DFT results

1. LaGd₃Cd₁₂ in P6̄m2: PBEsol formation energy -0.30 eV per atom
2. LaAgIn5 in P4/mmm: MS-B86bl (remark: doubtful: it includes the strain energy of another functional's geometry) formation energy -0.34 eV per atom
3. NaLiTa2O6 in R3, R3 order with 23% unlike pairs: HSE06 formation energy -2.55 eV per atom
4. Au₄AgGa in Cmmm: optB88-vdW (remark: doubtful: it includes the strain energy of another functional's geometry) formation energy -0.05 eV per atom